{"formula": "Al1 Pt4 Si1", "sg": "P4/nmm", "xc": "r2SCAN", "electrical resistivity of a square nanowire 8 nm wide at 300 K (r2SCAN) [μΩ cm]": 20.6}
{"formula": "Al1 Ge2 Y2", "sg": "Immm", "xc": "r2SCAN", "electrical resistivity of a square nanowire 8 nm wide at 300 K (r2SCAN) [μΩ cm]": 23.3}